DFT results

* Fe5B2As (I4/mcm): r2SCAN bulk modulus 177 GPa
* monoclinic Cu2(HCO3)(NO3)3 (P21, #4): r2SCAN+U+rVV10 bulk modulus 23 GPa
* monoclinic MoGe2 (C2/m, #12): LDA bulk modulus 157 GPa
* trigonal RbBaHf6N9 (P312, #149): r2SCAN bulk modulus 146 GPa
* rhombohedral Zr9Sn4C6 (R-3m, #166): r2SCAN bulk modulus 147 GPa
* tetragonal CsIr4Ga2Si2 (P4/mmm, #123): r2SCAN bulk modulus 67 GPa
* monoclinic Pt3In5 (C2/m, #12): r2SCAN bulk modulus 117 GPa
* tetragonal Ta3W4C2 (I4/mmm, #139): r2SCAN bulk modulus 293 GPa
* monoclinic Bi31MoAs16S31Cl (Pm, #6): r2SCAN+rVV10 bulk modulus 38 GPa
* monoclinic BaBiO3 (C2/m): r2SCAN bulk modulus 119 GPa; vs experiment: bulk modulus = 157 GPa (high-pressure X-ray diffraction)
* ThNiIrGa2 (P4/nmm): r2SCAN bulk modulus 147 GPa
* rhombohedral Sc3AlO6 (R-3, #148): r2SCAN bulk modulus 194 GPa